Simulation summary

crystal, symmetry, theory, unit-cell edge length a [Å], cell length c [Å], density ρ [g cm⁻³], nearest-neighbor distance averaged over all atoms [Å], min. internuclear distance [Å], observed
Zr2Cu, I4/mmm, DFT-r2SCAN, 3.220, 11.18, 7.049, 2.853, 2.853, "a = 3.227, c = 11.206 Å (C11b)"